Calculated properties

conversion of the ring species cyclo[C(CH<sub>2</sub>)CHCHCHCH]* to cyclo[C(CH)CHCHCHCH]* with release of H* onto Ir(111) by rev-vdW-DF2 → stretched C-H bond length in the TS geometry (bond breaking) 1.51 Å, magnitude of the TS imaginary frequency with the slab atoms held fixed 837 1/cm, net QTAIM charge on the adsorbate in the transition state -0.23 e, ZPE correction to the forward barrier -0.16 eV
cyclo[C(CHCH<sub>2</sub>)CCCHCH](a) → cyclo[C(CHCH)CCCHCH](a) + H(a) step on a NiSi<sub>2</sub>(111) slab with Si termination by rev-vdW-DF2 → stretched C-H bond length in the TS geometry (bond breaking) 1.64 Å, magnitude of the TS imaginary frequency with the slab atoms held fixed 841 1/cm, net QTAIM charge on the adsorbate in the transition state -2.27 e, ZPE correction to the forward barrier -0.20 eV
HCHO(ads) → HCO(ads) + H(ads) on the Mo(111) surface by rev-vdW-DF2 → stretched C-H bond length in the TS geometry (bond breaking) 1.63 Å, magnitude of the TS imaginary frequency with the slab atoms held fixed 911 1/cm, net QTAIM charge on the adsorbate in the transition state -1.03 e, ZPE correction to the forward barrier -0.16 eV
cyclo[C(C(C)(CH<sub>3</sub>))CHCHC(C)CHCH]* + O* → cyclo[C(C(C)(CH<sub>3</sub>))CHCC(C)CHCH]* + OH* on Ru(10-11) by rev-vdW-DF2 → stretched C-H bond length in the TS geometry (bond breaking) 1.57 Å, d(H–O) at the transition state for the incipient bond 1.10 Å, magnitude of the TS imaginary frequency with the slab atoms held fixed 622 1/cm, net QTAIM charge on the adsorbate in the transition state -2.02 e, ZPE correction to the forward barrier -0.11 eV
cyclo[CH(O)CH<sub>2</sub>CHCHCHCHCH<sub>2</sub>CH]_ad + O_ad → cyclo[C(O)CH<sub>2</sub>CHCHCHCHCH<sub>2</sub>CH]_ad + OH_ad on the (111) surface of Cu by rev-vdW-DF2 → stretched C-H bond length in the TS geometry (bond breaking) 1.32 Å, d(H–O) at the transition state for the incipient bond 1.29 Å, magnitude of the TS imaginary frequency with the slab atoms held fixed 1493 1/cm, net QTAIM charge on the adsorbate in the transition state -1.35 e, ZPE correction to the forward barrier -0.16 eV
the reaction CH3CH(CH3)OH* → CH3CH(CH2)OH* + H* on Rh(111) precovered with 3.0 PF3 per nm², 1.01 nm² cell by rev-vdW-DF2 → stretched C-H bond length in the TS geometry (bond breaking) 1.52 Å, magnitude of the TS imaginary frequency with the slab atoms held fixed 923 1/cm, net QTAIM charge on the adsorbate in the transition state 0.12 e, ZPE correction to the forward barrier -0.14 eV
*(CH<sub>3</sub>)<sub>3</sub>CNH<sub>2</sub> → *CH<sub>3</sub>C(CH<sub>2</sub>)(CH<sub>3</sub>)NH<sub>2</sub> + *H on the N/Ti-terminated TiN(100) facet by rev-vdW-DF2 → stretched C-H bond length in the TS geometry (bond breaking) 1.58 Å, magnitude of the TS imaginary frequency with the slab atoms held fixed 770 1/cm, net QTAIM charge on the adsorbate in the transition state -0.12 e, ZPE correction to the forward barrier -0.15 eV
the reaction Co(iPr-amd)2* → Co(CH3CH(CH3)NC(CH3)NC(CH3)CH3)(iPr-amd)* + H* on Co/Si-terminated CoSi(100), iPr-amd: N,N'-diisopropylacetamidinate by rev-vdW-DF2 → stretched C-H bond length in the TS geometry (bond breaking) 1.57 Å, magnitude of the TS imaginary frequency with the slab atoms held fixed 699 1/cm, net QTAIM charge on the adsorbate in the transition state -1.52 e, ZPE correction to the forward barrier -0.16 eV
CH<sub>2</sub>NH<sub>2</sub>* → CHNH<sub>2</sub>* + H* on the Si-terminated tetragonal WSi<sub>2</sub>(112) surface by rev-vdW-DF2 (remark: the barrier may be too low, as DFT didn't follow the whole path) → stretched C-H bond length in the TS geometry (bond breaking) 1.82 Å, magnitude of the TS imaginary frequency with the slab atoms held fixed 162 1/cm, net QTAIM charge on the adsorbate in the transition state -0.52 e, ZPE correction to the forward barrier -0.18 eV
cyclo[C(CH<sub>2</sub>)CHCHCHCH]* → cyclo[C(CH<sub>2</sub>)CCHCHCH]* + H* on Al/Sc-terminated Al<sub>3</sub>Sc(111) by rev-vdW-DF2 → stretched C-H bond length in the TS geometry (bond breaking) 1.71 Å, magnitude of the TS imaginary frequency with the slab atoms held fixed 1337 1/cm, net QTAIM charge on the adsorbate in the transition state -2.11 e, ZPE correction to the forward barrier -0.21 eV
CH<sub>3</sub>NC* → CH<sub>2</sub>NC* + H* on the Sc/Si-terminated ScSi(010) surface (lattice constants c < a < b) by rev-vdW-DF2 → stretched C-H bond length in the TS geometry (bond breaking) 2.09 Å, magnitude of the TS imaginary frequency with the slab atoms held fixed 493 1/cm, net QTAIM charge on the adsorbate in the transition state -2.38 e, ZPE correction to the forward barrier -0.18 eV
HCHO(ads) → HCO(ads) + H(ads) on the W(110) surface by rev-vdW-DF2 → stretched C-H bond length in the TS geometry (bond breaking) 1.61 Å, magnitude of the TS imaginary frequency with the slab atoms held fixed 936 1/cm, net QTAIM charge on the adsorbate in the transition state -1.23 e, ZPE correction to the forward barrier -0.12 eV
*CH<sub>3</sub>CC → *CH<sub>2</sub>CC + *H on the Al/Rh-terminated RhAl(110) facet by rev-vdW-DF2 → stretched C-H bond length in the TS geometry (bond breaking) 1.75 Å, magnitude of the TS imaginary frequency with the slab atoms held fixed 570 1/cm, net QTAIM charge on the adsorbate in the transition state -0.97 e, ZPE correction to the forward barrier -0.20 eV
the reaction CH3CH(CH3)CH3* → CH3C(CH3)CH3* + H* on Hf/N-terminated HfN(100) by rev-vdW-DF2 (remark: the program warned about an electronic state) → stretched C-H bond length in the TS geometry (bond breaking) 1.62 Å, magnitude of the TS imaginary frequency with the slab atoms held fixed 1031 1/cm, net QTAIM charge on the adsorbate in the transition state -0.61 e, ZPE correction to the forward barrier -0.19 eV
elementary step C<sub>2</sub>H<sub>4</sub>* + O* → CH<sub>2</sub>CH* + OH* on Pt(111) by rev-vdW-DF2 → stretched C-H bond length in the TS geometry (bond breaking) 1.37 Å, d(H–O) at the transition state for the incipient bond 1.23 Å, magnitude of the TS imaginary frequency with the slab atoms held fixed 1401 1/cm, net QTAIM charge on the adsorbate in the transition state -0.49 e, ZPE correction to the forward barrier -0.18 eV
cyclo[CH<sub>2</sub>CH<sub>2</sub>CH<sub>2</sub>CH<sub>2</sub>CHCH](a) → cyclo[CH<sub>2</sub>CH<sub>2</sub>CH<sub>2</sub>CHCHCH](a) + H(a) step on a Mo<sub>5</sub>Si<sub>3</sub>(110) slab with Si termination by rev-vdW-DF2 → stretched C-H bond length in the TS geometry (bond breaking) 1.57 Å, magnitude of the TS imaginary frequency with the slab atoms held fixed 920 1/cm, net QTAIM charge on the adsorbate in the transition state -1.45 e, ZPE correction to the forward barrier -0.15 eV
CH<sub>3</sub>CH<sub>2</sub>CH(a) → CH<sub>3</sub>CH<sub>2</sub>C(a) + H(a) on the Si-terminated (110) face of Mo<sub>3</sub>Si by rev-vdW-DF2 → stretched C-H bond length in the TS geometry (bond breaking) 1.76 Å, magnitude of the TS imaginary frequency with the slab atoms held fixed 559 1/cm, net QTAIM charge on the adsorbate in the transition state -1.20 e, ZPE correction to the forward barrier -0.13 eV
the reaction C2H4* → CH2CH* + H* on Co/Si-terminated CoSi2(110) by rev-vdW-DF2 → stretched C-H bond length in the TS geometry (bond breaking) 1.46 Å, magnitude of the TS imaginary frequency with the slab atoms held fixed 794 1/cm, net QTAIM charge on the adsorbate in the transition state -1.08 e, ZPE correction to the forward barrier -0.14 eV
dissociation of adsorbed CH<sub>3</sub>CH(CH<sub>3</sub>)NCHCNC(CH<sub>2</sub>)CH<sub>3</sub> into adsorbed CH<sub>3</sub>CH(CH<sub>2</sub>)NCHCNC(CH<sub>2</sub>)CH<sub>3</sub> and an adsorbed H atom on Ni-terminated δ-Ni<sub>2</sub>Si(100) (axes b < a < c) by rev-vdW-DF2 → stretched C-H bond length in the TS geometry (bond breaking) 1.64 Å, magnitude of the TS imaginary frequency with the slab atoms held fixed 865 1/cm, net QTAIM charge on the adsorbate in the transition state -1.11 e, ZPE correction to the forward barrier -0.15 eV
CH<sub>3</sub>(a) → CH<sub>2</sub>(a) + H(a) step on the C49-TiSi<sub>2</sub>(021) slab terminated by Si (bulk cell with a < c < b) by rev-vdW-DF2 → stretched C-H bond length in the TS geometry (bond breaking) 1.79 Å, magnitude of the TS imaginary frequency with the slab atoms held fixed 566 1/cm, net QTAIM charge on the adsorbate in the transition state -1.29 e, ZPE correction to the forward barrier -0.16 eV
*CH<sub>3</sub>CHCHC → *CH<sub>3</sub>CCHC + *H on the Ni/Si-terminated NiSi(111) facet by rev-vdW-DF2 → stretched C-H bond length in the TS geometry (bond breaking) 1.51 Å, magnitude of the TS imaginary frequency with the slab atoms held fixed 903 1/cm, net QTAIM charge on the adsorbate in the transition state -2.18 e, ZPE correction to the forward barrier -0.18 eV
CH<sub>3</sub>N(CH<sub>3</sub>)CH<sub>2</sub>CHN(CH<sub>3</sub>)CH<sub>3</sub>(ads) → CH<sub>3</sub>N(CH<sub>3</sub>)CH<sub>2</sub>CN(CH<sub>3</sub>)CH<sub>3</sub>(ads) + H(ads) on the Co(0001) surface by rev-vdW-DF2 → stretched C-H bond length in the TS geometry (bond breaking) 1.63 Å, magnitude of the TS imaginary frequency with the slab atoms held fixed 848 1/cm, net QTAIM charge on the adsorbate in the transition state -0.39 e, ZPE correction to the forward barrier -0.14 eV
elementary step CH<sub>3</sub>C(CH)O* + O* → CH<sub>3</sub>C(C)O* + OH* on Ni(111) by rev-vdW-DF2 → stretched C-H bond length in the TS geometry (bond breaking) 1.44 Å, d(H–O) at the transition state for the incipient bond 1.27 Å, magnitude of the TS imaginary frequency with the slab atoms held fixed 1631 1/cm, net QTAIM charge on the adsorbate in the transition state -1.33 e, ZPE correction to the forward barrier -0.15 eV
elementary step CH<sub>3</sub>CCH* → CH<sub>3</sub>CC* + H* on the Al-terminated (110) surface of γ-TiAl by rev-vdW-DF2 → stretched C-H bond length in the TS geometry (bond breaking) 1.58 Å, magnitude of the TS imaginary frequency with the slab atoms held fixed 844 1/cm, net QTAIM charge on the adsorbate in the transition state -2.71 e, ZPE correction to the forward barrier -0.15 eV